Computed values

With r2SCAN, we obtain for Li₄NiFe₃O₈ (space group C2) a largest site-resolved magnetic moment of 3.86 μB and an energy advantage of parallel spin alignment over the best alternative arrangement of -97 meV per magnetic atom. Calculations on TaVN3 (space group Pnma) with r2SCAN yield a net spin moment of 0.00 μ_B/atom. Calculations on Mn2SiTe4 (space group Pccm) with r²SCAN+rVV10 yield a formation energy per atom of -0.34 eV atom⁻¹. With r2SCAN, we obtain for MgCuP (space group P2₁3) (treated as non-magnetic) a density of 3.94 g/cm3 and an E_coh per atom of 3.45 eV atom⁻¹. With r²SCAN+rVV10, we obtain for BaCu2As4 (space group Fddd) a bulk modulus K of 69 GPa. Calculations on Cr2O3Cl3 (space group Cc) with r²SCAN+rVV10 yield an atomic volume of 19.2 Å^3/atom. With r2SCAN, we obtain for KAlTiO₄ (space group P6₃) a formation energy per atom of -3.06 eV atom⁻¹. Calculations on Li₂PbOs₂O₇ (space group I4/mmm) with r2SCAN yield a formation energy per atom of -1.41 eV atom⁻¹.